indium arsenide in F$\bar{4}$3m, Se substituting for As at the (110) antiphase boundary, after a lateral shift from the ideal structure, charge state +1
functional: HSE06 on r²SCAN geometries
remark: not checked against measurements
segregation energy at the site closest to the fault plane (negative = bound): 0.448 eV
minimum segregation energy among sites near the fault, negative if attractive: -0.044 eV

monoclinic Hf$_{0.5}$Zr$_{0.5}$O$_{2}$, space group P21/c, doped with antimony (12.5% of cation sites) and containing 3.12% compensating oxygen vacancies, cell and ions relaxed to zero stress, single Hf$_{14}$Zr$_{14}$Sb$_{4}$O$_{62}$ SQS cell
functional: r²SCAN+rVV10
mean atomic charge of Sb from Bader analysis: 1.99 e
mean atomic charge of Hf from Bader analysis: 2.72 e
mean atomic charge of Zr from Bader analysis: 2.69 e
mean atomic charge of O from Bader analysis: -1.35 e

adsorbate-free Ru(0001), C atom (bonded to H and 2 C, and to 2 Ru of the surface; one of 2 alike) of intact adsorbed RuCp2, adsorbate coverage of 0.99 per nm²
functional: r²SCAN+rVV10
remark: partly dissociated, with a bond stretched by over 18%; at best metastable, as a reacted form is lower
d_C-H: 1.16 Å
lower end of the C–C bond-length range: 1.48 Å
C-C bond length (max): 1.49 Å
shortest adsorbate–surface C–Ru distance: 2.14 Å
C-Ru bond length to surface (max): 2.35 Å
height along the surface normal, measured from the adsorbate-free slab's topmost heavy atom: 1.9 Å

amorphous SiO$_{2}$ surface bearing 4.1 OH groups per nm², MoO2Br2 adsorbed on a full inhibitor layer of (dimethylamino)trimethylsilane (bound by SiMe3(NMe2) + H* → SiC3H9* + C2H7N; 2.8 per nm²), 1.45 nm² surface unit cell, gas-phase pressure of 10 Pa
functional: transition-state theory on ωB97M-V//r²SCAN+rVV10
remark: not checked against measurements; one patch of a glass that a learned potential made; the slab has a lower form; with estimated vibrations
common logarithm of the fraction of sites occupied by the intact molecule at equilibrium at 400 °C, disregarding reactions: -10.2

isolated neutral Ar–Bi atom pair, b = 0 trajectory on the lowest electronic state found, as a function of relative translational energy
functional: scalar-relativistic MP2
remark: not checked against measurements
distance of closest approach at 300 eV: 0.892 Å
distance of closest approach at 1000 eV: 0.638 Å
distance of closest approach at 3000 eV: 0.4447 Å

polar orthorhombic (Pca21) HfO2, (101) film at -3% biaxial strain, uniform polarization reversal through the tetragonal structure
functional: PBEsol
remark: not checked against measurements; the tetragonal structure is no minimum here, so the path may pass by others
activation barrier for ferroelectric switching: 69.3 meV per formula unit
c-axis spontaneous polarization, half the polarization change on switching: 60.0 μC cm⁻²

Si-doped polar orthorhombic (Pca2_1) ZrO$_{2}$ with Si on 6.25% of the cation sites and uncompensated vacancies on 1.56% of the O sites, no applied stress, random alloy modelled by one Zr$_{30}$Si$_{2}$O$_{63}$ SQS, single-domain, axis convention: 1 the longest axis, 3 parallel to P on the fluorite-referenced branch
functional: HSE06
remark: not checked against measurements
33 component of the piezoelectric strain tensor d: -2.5 pm/V
31 component of the piezoelectric strain tensor d: -5.5 pm/V
32 component of the piezoelectric strain tensor d: -1.3 pm/V
15 component of the piezoelectric strain tensor d: -7.2 pm/V
24 component of the piezoelectric strain tensor d: 7.9 pm/V
effective d33,f of a film clamped by its substrate, along c: -4.16 pm/V

CuCl$_{2}$ bulk in C2/m, etch reaction CuCl2(s) + N2H4(g) → CuCl2(N2H4)(g)
functional: HSE06-D3(BJ)//r²SCAN+rVV10
remark: only r2SCAN+rVV10 has a lab check's verdict
energy of the overall reaction per atom removed: 0.64 eV

silicon dangling bond with two O back-bonds and one Si back-bond near the SiO$_{2}$/Si(110) interface, 1.4 Å into the amorphous SiO2 from interface 1, total charge -1, reaction: Si-H + H in a bond of the channel → bare Si + H2
functional: r²SCAN + harmonic transition-state theory
remark: one path at one site in one model; the bonds that change differ from those named; only H's modes are counted; no tunnelling; the same calculation in HSE06 missed its lab check
forward kinetic isotope effect, k$_{H}$/k$_{D}$, at 125 °C: 3.1
forward kinetic isotope effect, k$_{H}$/k$_{D}$, at 400 °C: 2.0

isolated neutral Pd–Re atom pair, state: lowest found, energy reference: free atoms
functional: scalar-relativistic Hartree-Fock
remark: not checked against measurements; lacks spin-orbit coupling, which matters here
pair interaction energy at an interatomic distance of 1.8 Å: 7.441 eV
pair interaction energy at an interatomic distance of 2 Å: 2.692 eV
pair interaction energy at an interatomic distance of 2.2 Å: 0.665 eV

adsorbed Al(CH$_{3}$CH(CH$_{2}$)CH$_{3}$)Cl$_{2}$ on the Al-terminated (100) facet of RuAl
functional: detailed balance with unit sticking on rev-vdW-DF2
remark: this method missed its lab check on binding energies
desorption rate constant at 200 °C, log10(k/s⁻¹): -6.0
desorption rate constant at 300 °C, log10(k/s⁻¹): -1.8
desorption rate constant at 400 °C, log10(k/s⁻¹): 1.2

alumina in R$\bar{3}$c, corundum structure, uniaxial strain perpendicular to (10$\bar{1}$0), in-plane lattice parameters fixed
functional: r²SCAN
remark: not checked against measurements
theoretical strength σ$_{th}$ without Poisson contraction (uniaxial strain, first Cauchy stress peak): 38.5 GPa
ε$_{eng}$ at peak tensile stress: 13.4 %
ideal-strength-to-longitudinal-modulus ratio (σ$_{ideal}$/M): 0.077

TaN in P-6m2, WC-type structure, in tension along [10-10], other stresses relaxed
functional: r²SCAN
minimum acoustic wave modulus ρv_min² (17.5% strain in tension): 19.5 GPa

Pbcn TiO$_{2}$ (001) slab model (α-PbO$_{2}$ prototype, 5 cation layers, no substrate), indices based on a 4.5 × 5.5 × 4.9 Å unit cell, bare surfaces
functional: r²SCAN+rVV10
remark: not checked against measurements
average bond length of 2-fold coordinated surface O: 1.84 Å
average Bader charge of surface O_2c: -1.09 e
average bond length of 3-fold coordinated surface O: 2.02 Å
average Bader charge of surface O_3c: -1.22 e

gaseous Cu(Me-amd), 10 Pa in 100 Pa of N2, Me-amd: N,N'-dimethylacetamidinate
functional: unimolecular rate theory on PBE0-D3(BJ)
remark: the same calculation in ωB97M-V missed its lab check on main-group rates; the vapour is mostly oligomers, which may decompose faster; faster routes may be missing
decadic logarithm of the maximum total rate of single-step unimolecular decomposition via monomers in s⁻¹ at 100 °C: -27.3
decadic logarithm of the maximum total rate of single-step unimolecular decomposition via monomers in s⁻¹ at 200 °C: -16.2
decadic logarithm of the maximum total rate of single-step unimolecular decomposition via monomers in s⁻¹ at 300 °C: -9.1
decadic logarithm of the maximum total rate of single-step unimolecular decomposition via monomers in s⁻¹ at 400 °C: -4.3
temperature at which an upper bound on the total one-step unimolecular decomposition rate by way of monomers reaches 0.01 s⁻¹: 470 °C

the aqueous cleavage of the Si-Sn bond of Si(OH)3-SnH3 (a cluster model of SiGeSn) by HF, 3 further explicit waters, etchant at 1 mol/L, associative path
functional: LC-ωPBE-D3(BJ)/SMD//B3LYP-D4
remark: this method missed its lab check
Gibbs free energy change from the separated reactants to the product complex at 25 °C: -89.1 kJ/mol

conversion of [Ge(HO$_{2}$)(OH)$_{5}$]²⁻ and H$_{2}$O$_{2}$ to [Ge(HO$_{2}$)$_{2}$(OH)$_{4}$]²⁻ and H$_{2}$O in the aqueous phase, ligand, in any protonation state: peroxide
functional: PBE0-D3(BJ)/SMD//B3LYP-D4 with no outer waters
remark: not checked against measurements, and ωB97M-V/SMD's mean absolute error on binding constants is 8.1 log units
log_10 K (25 °C): 3.5

amorphous InGaZnO4 of low density (4.75 g/cm³), Zn atom (bonded to 4 O; 3.09 Å from the defect) at interstitial H (charge -1; as H on metal; nearest metals In at 1.8 Å, Ga at 3.0 Å, Ga at 3.0 Å, In at 3.0 Å and Zn at 3.1 Å)
functional: HSE06 on r²SCAN geometries
remark: such values missed their lab check; a learned potential made the glass; usually not the lowest form at this charge
⁶⁷Zn quadrupolar coupling constant C_Q: 41.0 MHz

SiMe3Cl adsorbed on hydroxylated monoclinic ZrO2(-111), with 4.5 bridging OH per nm², non-dissociative adsorption, θ = 0.75 nm⁻²
functional: RPBE-D3//r²SCAN+rVV10
remark: not checked against measurements; at best metastable, as a reacted form is lower in r2SCAN+rVV10
adsorption energy E$_{ads}$ (negative = exothermic): -0.59 eV

RuSi in Pm-3m, 0.2 at.% excess Ru
functional: PBEsol + dilute-defect thermodynamics
remark: the same calculation in r2SCAN missed its lab check on diffusion in compounds; a lower path may exist
effective activation energy for diffusion via the Ru interstitial at 300 °C (formation + migration): 7.93 eV
effective activation energy for diffusion via the Si interstitial at 300 °C (formation + migration): 7.51 eV

adatom of titanium on the D022-ordered Al$_{3}$Ti(101) surface terminated by aluminum, ideal bulk truncation, energetically most favorable termination
functional: PBEsol
remark: not checked against measurements; its lowest form is Ti on Al's site plus Al adatom; may include the magnetism of the slab's underside; uses lower magnetic states in which it wasn't relaxed
effective energy of formation at 300 °C with respect to the bulk stoichiometric crystal: 1.50 eV

diamond cubic Si in Fd-3m, Mg on Si's site, charge -1, spin 1/2, about C3v symmetry, nucleus: Si with 4 Si at 2.34 to 2.36 Å, 6.17 Å from the atom with the most spin, mean of 3 alike
functional: r²SCAN on HSE06 geometries
remark: the isotropic part lacks core polarization
Si-29 contact hyperfine constant: -6.81 MHz
A$_{dip}$(²⁹Si) (A∥ = A$_{iso}$ + 2A_dip): -2.61 MHz

4H-silicon carbide, substitutional beryllium impurity at the carbon site, 4H phase, k site of the C sublattice, net charge +4, off-center relaxation of Be to a vacancy–interstitial-type geometry, N$_{def}$ = 1 x 10^20 cm^-3, no phonon scattering by free electrons or holes, RTA solution at T = 300 K
functional: r²SCAN + T-matrix and Boltzmann transport
remark: this method missed its lab check on dopants that give free carriers; the defect's scattering is probably a little low
frequency below which phonons contribute 50% of κ$_{L}$: 2.6 THz
phonon mean-free-path threshold below which 50% of heat conduction occurs: 1900 nm

reaction Pt(CH$_{3}$)$_{2}$(a) → Pt(CH$_{2}$)(CH$_{3}$)(a) + H(a) on PtSi(011), Si termination, b < a < c axis convention
functional: rev-vdW-DF2
C-H bond length in the transition state (breaking bond): 1.77 Å
imaginary frequency of the transition state (magnitude, rigid slab): 760 cm^-1
net adsorbate charge at the transition state from Bader analysis: -0.64 e
ΔZPE‡ (forward): -0.14 eV

the gas-phase reaction SbMe2F → SbMe2 + F
functional: CCSD(T)//PBE0-D3(BJ)
DH_298 (bond dissociation enthalpy): 451.7 kJ/mol

amorphous In2O3, In atom (neighbours O at 2.09, 2.12, 2.14, 2.22, 2.33 and 2.34 Å; nearest metal In at 3.37 Å; 2.57 Å from the defect) at interstitial H (charge +1; as a hydroxyl; nearest metals In at 2.5 Å, In at 2.6 Å, In at 2.7 Å, In at 2.8 Å and In at 3.0 Å)
functional: r²SCAN ΔSCF
remark: not checked against measurements; a learned potential made the glass; without the cell's charged background, about 0.2 eV higher per unit of positive charge
E$_{B}$(In 3d) − ⟨E$_{B}$(In 3d, defect-free film)⟩: -0.04 eV

Au adatom on bare GaN(10$\bar{1}$0)
functional: r²SCAN+rVV10
closest Ga separation at the diffusion saddle point (lowest-barrier hop): 2.37 Å
transition-state height above the clean surface's topmost atom, for the lowest-barrier hop: 2.22 Å
Bader charge at the transition state for the most favourable hop: -0.38 e
absolute Hirshfeld spin moment of the adatom at the saddle point of the easiest hop: 0.12 μ_B

CCHCHC(C)CC* dissociation into CCHCHC(C)C* and C* on Ir(211)
functional: optB88-vdW//rev-vdW-DF2
remark: the same calculation in rev-vdW-DF2 missed its lab check
intrinsic activation energy of the surface step, from the adsorbed reactant: 1.90 eV

bond scission of adsorbed CH$_{3}$C(CH$_{2}$)(CH$_{3}$)N that gives CH$_{3}$C(CH$_{2}$)CH$_{3}$* and N* on tungsten (110)
functional: optB88-vdW//rev-vdW-DF2
remark: the same calculation in rev-vdW-DF2 missed its lab check
intrinsic activation energy of the surface step, from the adsorbed reactant: 0.72 eV

amorphous Ta$_{2}$O$_{5}$ surface bearing 4.7 OH groups per nm², reaction O-H* + Ru(tmm)(CO)3 → O-Ru(CO)3(tmm·H)* (Ru(tmm)(CO)3 = tricarbonyl(trimethylenemethane)ruthenium) at a full inhibitor layer of aniline (bound by aniline + OH* → C6H6N* + H2O; 3.9 per nm²), less one molecule per cell,, surface cell area 1.27 nm²
functional: optB88-vdW//r²SCAN+rVV10
remark: not checked against measurements; one patch of a glass that a learned potential made; the slab has a lower form
apparent activation energy relative to the separated reactants: 0.42 eV
activation energy from the adsorbed state: 1.20 eV
ΔE$_{TS}$, inhibited minus uninhibited surface, each at its best site: 0.36 eV
E(adsorbed products) − E(separated reactants): -0.74 eV

SiF3 adsorbed on Si-terminated C49-TiSi2(021) (axes a < c < b)
functional: rev-vdW-DF2
q$_{ads}$ (Bader): -0.38 e
work function change upon adsorption at one adsorbate per 1.36 nm²: 0.24 eV
highest adsorbate normal-mode frequency (harmonic approximation): 903 cm^-1

single Si vacancy on Ni$_{3}$Si(100) (L12 structure, Ni/Si termination), surface atoms displaced to the lowest-energy structure found in the as-cut cell
functional: RPBE
remark: not checked against measurements; uses lower magnetic states in which it wasn't relaxed
effective energy of formation at 300 °C with respect to the bulk stoichiometric crystal: 0.64 eV